Computed values

When Al-site Ge at an a-type TED in AlN (aluminium nitride) (No. 186) (Burgers vector 1/3⟨11-20⟩, line along [0001], glide plane (1-100), core structure: 4 ring, one defect per 10.0 Å of line) is calculated with r²SCAN, the distance between Ge and its closest neighboring atom at the core, charge -1 is 1.87 Å, the Löwdin charge on Ge at the dislocation core in charge state -1 is 0.75 e, the distance of the lowest-energy site from the dislocation core centre, charge state -1 is 2.5 Å and the percentage excess in Voronoi volume, in the pristine core, at its preferred site in charge state -1 is 12.4 %.

When As-site Ge at the 90° B-core Shockley partial in BAs (boron monoarsenide) (No. 216) (Burgers vector 1/6⟨112⟩, line along ⟨110⟩, glide plane (111), core structure: glide set, with the double-period reconstruction, one defect per 13.5 Å of line) is calculated with r²SCAN, the distance between Ge and its closest neighboring atom at the core, charge -1 is 2.08 Å, the Löwdin charge on Ge at the dislocation core in charge state -1 is 0.38 e, the distance of the lowest-energy site from the dislocation core centre, charge state -1 is 3.9 Å and the percentage excess in Voronoi volume, in the pristine core, at its preferred site in charge state -1 is 8.6 %.

We ran r²SCAN on Ge on Si's site at the Frank partial of vacancy type in Si (Fd-3m) (Burgers vector 1/3⟨111⟩, line along ⟨110⟩, fault plane (111), core structure: 5/7 ring, with every atom fourfold, one defect per 15.4 Å of line) and found that its nearest-neighbour distance of Ge in the bulk, charge state 0 is 2.39 Å, its Löwdin charge of Ge in the bulk, charge state 0 is -0.08 e and its defect-induced volume change upon relaxation in the bulk, charge 0 is 2.2 Å^3.